When InMe3 adsorbed on InP(100)-(2×2), ending in P dimers with one H each (molecular adsorbate, areal density 0.72 nm⁻²) is calculated with RPBE-D3//r²SCAN+rVV10 (remark: not checked against measurements; at best metastable, as a reacted form is lower in r2SCAN+rVV10), the E_ad (negative values indicate attraction to the surface) is -0.84 eV.
When pristine p(2×2)-reconstructed Si₀.₅Ge₀.₅(100) slab with tilted dimers after H adsorption at 1.6 per nm² (surface unit cell of 1.23 nm²) is calculated with rev-vdW-DF2//r²SCAN+rVV10 (remark: one random arrangement of the alloy; r2SCAN+rVV10 missed its lab check on level shifts), the surface-modification-induced change in vacuum level relative to the electrostatic potential at the slab center is -0.04 eV.
When C on O's site in HfZrO4 (Pc) (on the O site with 1 Hf + 2 Zr neighbours at a mean 2.11 Å, net spin 0 μB at charge 0 and 1 μB at charge -1, in a metastable form at charge -1) is calculated with DD-r²SCAN (remark: one charge is never the lowest (negative U); a lower electronic state was found; from an extrapolated curve; such values missed their lab check), the energy released on relaxing charge state -1 from the equilibrium geometry of charge state 0 to its own is 3.31 eV.
We ran rev-vdW-DF2 on chlorine interstitial in the subsurface region of TaSi₂(101̄2) (Si-terminated) (Cl in its lowest-energy position at 2.15–4.3 Å depth, 1.0 atoms nm⁻²) (remark: metastable, as a structure with a displaced host atom lies over 1 eV lower) and found that its perpendicular height of chlorine measured from the outermost atoms of the clean surface is -4.22 Å, its shortest Cl–Si distance is 2.18 Å, its shortest Cl–Ta distance is 2.27 Å and its Bader charge on Cl is -1.06 e.
We ran PBEsol on HSE06 geometries on a Ga antisite on the As site complexed with a substitutional S impurity at the As site (Ga_As–S_As) in GaAs (gallium monoarsenide) (charge 0, spin 1/2, about C1 symmetry, nucleus: Ga with 1 Ga at 2.37 Å and 3 As at 2.46 to 2.47 Å, 2.37 Å from the atom with the most spin) (remark: sensitive to the k-mesh; rough, as it's sensitive to the k-mesh; the isotropic part lacks core polarization) and found that its ⁶⁹Ga isotropic hyperfine coupling is -41.6 MHz and its dipolar hyperfine coupling T(⁶⁹Ga) (A∥ = A_iso + 2T) is 0.02 MHz.
When a substitutional Ag impurity at the Mg site (Ag_Mg) in MgO (magnesium monoxide) (spin magnetic moments of 1 and 0 μB in charge states 0 and -1, respectively) is calculated with hybrid DFT (HSE06), the (1-/0) level relative to the valence band maximum is 2.64 eV and the (1-/0) level's depth below the conduction band minimum is 3.90 eV.
When the reaction Zn-O + HCl → Zn-Cl + H-O of one molecule with one Zn-O bond in non-crystalline InGaZnO₄ (at one 1.97 Å bond picked for a low product, with the attacked Zn bonded to 4 O, and the leaving O to 2 Zn and 2 In at angles of 84°, 113° and 166° to the bond) is calculated with PBE0-D3(BJ) on r²SCAN+rVV10 geometries (remark: a learned potential made the glass; the molecule falls apart with no barrier; the attacked bond doesn't fully break), the theoretical E_g(Γ) of the product cell is 3.30 eV.
We ran r²SCAN ΔSCF on an O atom (neighbours In at 2.08 Å (which has 4 O), In at 2.26 Å (4 O), In at 2.26 Å (6 O); 2.29 Å from the defect) at an O vacancy (charge 0; the missing O was bonded to 4 In; nearest metals In at 1.8 Å, In at 1.9 Å, In at 2.3 Å, In at 2.8 Å and Zn at 3.8 Å) in amorphous indium gallium zinc oxide with an atomic ratio of In:Ga:Zn = 3:1:1 (remark: not checked against measurements; a learned potential made the glass; the structure isn't a minimum in HSE06; includes a lasting rearrangement of the glass) and found that its ΔE_B(O 1s) with respect to the pristine-film O average is -0.62 eV.